Calculated properties

When the (110) facet of ZrNbMn2 (P4/mmm) (6.5 Å thick film) is calculated with r²SCAN (remark: doubtful), the E_vac − EF is 4.18 eV. We ran r²SCAN on the (11-20) facet of Co2Ag3Cu (P3m1) (4.0 Å thick film) and found that its E_vac − EF is 4.27 eV. We ran r²SCAN on the (11-20) facet of LuPtP (P-6m2) (8.1 Å thick film) and found that its E_vac − EF is 4.09 eV. We ran r²SCAN on the (110) facet of ZrAlMoN3 (I4mm) (8.6 Å thick film) and found that its E_vac − EF is 2.92 eV. When the (100) facet of MgLaZnIn2 (I-4m2) (6.7 Å thick film) is calculated with HSE, the E_vac − EF is 3.67 eV. We ran GGA-PBEsol on the (101) surface of W2B (I4/mcm) (9.0 Å film) and found that its E_vac − EF is 4.45 eV. We ran HSE on the (10-10) surface of Ni5Al (P-62m) (11.2 Å film) (remark: doubtful) and found that its E_vac − EF is 4.13 eV. We ran r2SCAN+SOC on the (11-20) facet of Sc2SbTe (R-3m) (4.1 Å thick film) and found that its E_vac − EF is 3.60 eV. We ran GGA-PBEsol on the (0001) facet of La2Pd6B (P-3m1) (10.6 Å thick film) and found that its E_vac − EF is 3.80 eV. We ran HISS on a 2D slab of InBi2Te4 (R-3m) (1L nanosheet) and found that its E_vac − EF is 4.89 eV. We ran r²SCAN on the (110) facet of IrAl3 (Pnma) (7.8 Å thick film) (remark: doubtful) and found that its E_vac − EF is 4.13 eV. When the (10-11) facet of RhPt2Sn4 (R-3m) (7.2 Å thick film) is calculated with GGA-PBEsol, the E_vac − EF is 4.27 eV.